Q: What does transition-state theory on PBE0-D3(BJ) give for the gas-phase reaction AlH2(NEt2) → AlH2(NHEt) + C2H4 (remark: not checked against measurements)?
A: The base-10 logarithm of the high-pressure limiting rate constant (in s⁻¹) at 200 °C is -19.7, the base-10 logarithm of the high-pressure limiting rate constant (in s⁻¹) at 300 °C is -13.8 and the base-10 logarithm of the high-pressure limiting rate constant (in s⁻¹) at 400 °C is -9.7.

Task: estimate the transition-state theory on ωB97M-V//PBE0-D3(BJ) result for the gas-phase reaction SbH2(NHMe) → SbH + MeNH2 (remark: not checked against measurements; the products need a change of spin).
Answer: base-10 logarithm of the high-pressure limiting rate constant (in s⁻¹) at 200 °C -7.3, base-10 logarithm of the high-pressure limiting rate constant (in s⁻¹) at 300 °C -3.7 and base-10 logarithm of the high-pressure limiting rate constant (in s⁻¹) at 400 °C -1.1

Q: What does transition-state theory on ωB97M(2)//PBE0-D3(BJ) give for the gas-phase reaction AlCl2(StBu) → AlCl2(SH) + Me2C=CH2 (remark: not checked against measurements)?
A: The base-10 logarithm of the high-pressure limiting rate constant (in s⁻¹) at 200 °C is -8.7, the base-10 logarithm of the high-pressure limiting rate constant (in s⁻¹) at 300 °C is -4.7 and the base-10 logarithm of the high-pressure limiting rate constant (in s⁻¹) at 400 °C is -1.8.

Task: estimate the transition-state theory on ωB97M(2)//PBE0-D3(BJ) result for the gas-phase reaction GaH2(OtBu) → GaH + tBuOH (remark: not checked against measurements).
Answer: base-10 logarithm of the high-pressure limiting rate constant (in s⁻¹) at 200 °C -12.4, base-10 logarithm of the high-pressure limiting rate constant (in s⁻¹) at 300 °C -7.9 and base-10 logarithm of the high-pressure limiting rate constant (in s⁻¹) at 400 °C -4.7